Simulation summary

Q: What does ωB97M-V without VV10//ωB97X-D3(BJ) give for gaseous GaBr3 (name: gallium tribromide)?
A: The magnitude of the dipole moment is 0.01 D.

Task: estimate the scalar-relativistic r2SCAN result for an isolated pair of neutral O and Ru atoms (lowest electronic state found, positive if the Ru end is positive).
Answer: dipole moment with the atoms 0.45 Å apart -1.18 D, dipole moment with the atoms 0.5 Å apart -2.43 D, dipole moment with the atoms 0.6 Å apart -2.17 D, dipole moment with the atoms 0.7 Å apart -4.54 D, dipole moment with the atoms 0.8 Å apart -4.90 D and dipole moment with the atoms 0.9 Å apart -4.67 D

Task: estimate the scalar-relativistic r2SCAN result for the isolated neutral C–Ge diatomic system (lowest electronic state found, positive when Ge carries the partial positive charge).
Answer: dipole moment with the atoms 0.9 Å apart 0.98 D, dipole moment with the atoms 1 Å apart 1.24 D, dipole moment with the atoms 1.1 Å apart 1.43 D, dipole moment with the atoms 1.2 Å apart 1.59 D, dipole moment with the atoms 1.3 Å apart 1.76 D and dipole moment with the atoms 1.4 Å apart 1.90 D

Task: estimate the PBE0-D3(BJ) result for gaseous SiCl3(StBu).
Answer: magnitude of the dipole moment 3.01 D, highest occupied molecular orbital eigenvalue, ε_HOMO -7.52 eV, calculated ΔE_HOMO-LUMO 6.83 eV, vibrational zero-point energy 341.3 kJ mol⁻¹, S°(298 K) 466 J/(mol K) and ω of the strongest IR band (harmonic) 595 cm^-1

Task: estimate the ωB97M-V without VV10//ωB97X-D3(BJ) result for gaseous Mo(C6H6)(CO) (name: (benzene)(carbonyl)molybdenum).
Answer: magnitude of the dipole moment 2.69 D

Q: What does ωB97M-V without VV10//ωB97X-D3(BJ) give for gaseous MoO(NMe2) (name: (dimethylamido)oxomolybdenum)?
A: The magnitude of the dipole moment is 4.28 D.

Task: estimate the ωB97M-V without VV10//ωB97X-D3(BJ) result for gaseous BBr3(SMe2) (name: tribromo(dimethyl sulfide)boron).
Answer: magnitude of the dipole moment 6.20 D

Q: What does rev-vdW-DF2 give for gaseous W(C13H28N3)(NtBu)2Cl (C13H28N3 has SMILES CC(C)N=C([N-]C(C)C)N(C(C)C)C(C)C) (from the crystal with space group P-1, 2 formula units per primitive cell)?
A: The net dipole moment is 5.01 D, the average W-Cl bond distance is 2.367 Å and the average W-N bond distance is 1.971 Å.

Task: estimate the PBE0-D3(BJ) result for gaseous Sn(nPr)Cl3.
Answer: magnitude of the dipole moment 4.06 D, highest occupied molecular orbital eigenvalue, ε_HOMO -8.64 eV, calculated ΔE_HOMO-LUMO 6.70 eV, vibrational zero-point energy 255.9 kJ mol⁻¹, S°(298 K) 448 J/(mol K) and ω of the strongest IR band (harmonic) 379 cm^-1

Task: estimate the PBE0-D3(BJ) result for gaseous MoO(NEt2)4.
Answer: magnitude of the dipole moment 2.66 D, highest occupied molecular orbital eigenvalue, ε_HOMO -5.56 eV, calculated ΔE_HOMO-LUMO 3.87 eV, vibrational zero-point energy 1474.3 kJ mol⁻¹, S°(298 K) 777 J/(mol K) and ω of the strongest IR band (harmonic) 3045 cm^-1

Q: What does ωB97M-V without VV10//ωB97X-D3(BJ) give for gaseous PtOF2 (name: difluorooxoplatinum)?
A: The magnitude of the dipole moment is 0.50 D.

Q: What does ωB97M-V without VV10//ωB97X-D3(BJ) give for gaseous CFCl3 (name: trichlorofluoromethane)?
A: The magnitude of the dipole moment is 0.47 D and the isotropic static electronic polarizability is 8.53 Å³.

Q: What does scalar-relativistic r2SCAN give for the isolated neutral Li–Cl diatomic system (lowest electronic state found, positive when Cl carries the partial positive charge)?
A: The dipole moment with the atoms 0.25 Å apart is -1.57 D, the dipole moment with the atoms 0.3 Å apart is -1.00 D, the dipole moment with the atoms 0.35 Å apart is -0.49 D, the dipole moment with the atoms 0.4 Å apart is -0.06 D, the dipole moment with the atoms 0.45 Å apart is 0.28 D and the dipole moment with the atoms 0.5 Å apart is 0.55 D.

Task: estimate the ωB97M-V without VV10//ωB97X-D3(BJ) result for gaseous Bi(SH)3 (name: tris(sulfanyl)bismuth).
Answer: magnitude of the dipole moment 2.86 D

Q: What does PBE0-D3(BJ) give for gaseous SnBr4?
A: The magnitude of the dipole moment is 0.01 D, the highest occupied molecular orbital eigenvalue, ε_HOMO is -8.89 eV, the calculated ΔE_HOMO-LUMO is 5.48 eV, the vibrational zero-point energy is 8.6 kJ mol⁻¹, the S°(298 K) is 400 J/(mol K) and the ω of the strongest IR band (harmonic) is 281 cm^-1.

Task: estimate the scalar-relativistic r2SCAN result for the isolated neutral K–As diatomic system (lowest electronic state found, positive when As carries the partial positive charge).
Answer: dipole moment with the atoms 1.8 Å apart -6.13 D, dipole moment with the atoms 2 Å apart -6.56 D, dipole moment with the atoms 2.2 Å apart -7.18 D, dipole moment with the atoms 2.4 Å apart -7.98 D and dipole moment with the atoms 2.6 Å apart -8.76 D

Task: estimate the ωB97X-D3(BJ) result for gaseous Al(CH3CH(CH3)O)(HCOO)(CH3).
Answer: permanent electric dipole moment (μ) 2.13 D

Q: What does ωB97M-V without VV10//ωB97X-D3(BJ) give for gaseous B(OiPr)3 (name: triisopropoxyborane)?
A: The magnitude of the dipole moment is 0.05 D.

Task: estimate the ωB97M-V without VV10//ωB97X-D3(BJ) result for gaseous PtBr(CO)2 (name: bromodicarbonylplatinum).
Answer: magnitude of the dipole moment 3.27 D

Q: What does ωB97X-D3(BJ) give for gaseous MoH2(HCOO)Cp (remark: a ground state's spin is unsure)?
A: The permanent electric dipole moment (μ) is 3.00 D.

Q: What does ωB97M-V without VV10//ωB97X-D3(BJ) give for gaseous TeI (name: tellurium monoiodide)?
A: The magnitude of the dipole moment is 0.52 D.

Task: estimate the ωB97M-V without VV10//ωB97X-D3(BJ) result for gaseous Mo(EtCp)(CO)2(NO) (name: dicarbonyl(ethylcyclopentadienyl)(nitrosyl)molybdenum).
Answer: magnitude of the dipole moment 3.93 D

Q: What does scalar-relativistic r2SCAN give for an isolated pair of neutral He and Os atoms (lowest electronic state found, positive if the Os end is positive)?
A: The dipole moment with the atoms 0.1 Å apart is 0.01 D, the dipole moment with the atoms 0.125 Å apart is 0.02 D, the dipole moment with the atoms 0.15 Å apart is 0.03 D, the dipole moment with the atoms 0.2 Å apart is 0.08 D, the dipole moment with the atoms 0.25 Å apart is 0.13 D and the dipole moment with the atoms 0.3 Å apart is 0.21 D.

Task: estimate the ωB97M-V without VV10//ωB97X-D3(BJ) result for gaseous MgBr(OH) (name: bromo(hydroxo)magnesium).
Answer: magnitude of the dipole moment 1.89 D

Task: estimate the PBE0-D3(BJ) result for gaseous Li(OMe).
Answer: magnitude of the dipole moment 5.28 D, highest occupied molecular orbital eigenvalue, ε_HOMO -5.67 eV, calculated ΔE_HOMO-LUMO 4.67 eV, vibrational zero-point energy 108.2 kJ mol⁻¹, S°(298 K) 252 J/(mol K) and ω of the strongest IR band (harmonic) 1283 cm^-1

Task: estimate the scalar-relativistic r2SCAN result for the isolated neutral Rb–Zr diatomic system (lowest electronic state found, positive when Zr carries the partial positive charge).
Answer: dipole moment with the atoms 2.2 Å apart -3.95 D, dipole moment with the atoms 2.4 Å apart -4.91 D, dipole moment with the atoms 2.6 Å apart -5.58 D, dipole moment with the atoms 2.8 Å apart -5.97 D and dipole moment with the atoms 3 Å apart -6.14 D

Q: What does ωB97M-V without VV10//ωB97X-D3(BJ) give for gaseous Si(NMe2)3(OiPr) (name: tris(dimethylamino)(isopropoxy)silane)?
A: The magnitude of the dipole moment is 0.98 D.

Task: estimate the rev-vdW-DF2 result for gaseous In3(C2H6Sb)3(Me)6 (C2H6Sb has SMILES [CH3][Sb-][CH3]) (from the crystal with space group P21/c, 4 formula units per primitive cell).
Answer: net dipole moment 0.40 D, lowest vibrational frequency in the harmonic approximation 7 cm^-1, average In-C bond distance 2.191 Å and average In-Sb bond distance 2.906 Å

Task: estimate the scalar-relativistic r2SCAN result for an isolated pair of neutral He and F atoms (lowest electronic state found, positive if the F end is positive).
Answer: dipole moment with the atoms 2 Å apart -0.11 D and dipole moment with the atoms 2.2 Å apart -0.06 D

Task: estimate the scalar-relativistic r2SCAN result for an isolated pair of neutral Ca and Ba atoms (lowest electronic state found, positive if the Ba end is positive).
Answer: dipole moment with the atoms 0.7 Å apart -2.17 D, dipole moment with the atoms 0.8 Å apart -0.36 D, dipole moment with the atoms 0.9 Å apart 1.04 D, dipole moment with the atoms 1 Å apart 2.69 D, dipole moment with the atoms 1.1 Å apart 2.55 D and dipole moment with the atoms 1.2 Å apart 1.69 D

Q: What does ωB97X-D3(BJ) give for gaseous SiH2(N(CH3)2)(NHNH2)?
A: The permanent electric dipole moment (μ) is 1.37 D.

Q: What does scalar-relativistic r2SCAN give for the isolated neutral B–W diatomic system (lowest electronic state found, positive when W carries the partial positive charge)?
A: The dipole moment with the atoms 0.45 Å apart is 1.30 D, the dipole moment with the atoms 0.5 Å apart is 1.45 D, the dipole moment with the atoms 0.6 Å apart is 1.98 D, the dipole moment with the atoms 0.7 Å apart is 2.53 D, the dipole moment with the atoms 0.8 Å apart is -0.17 D and the dipole moment with the atoms 0.9 Å apart is -0.24 D.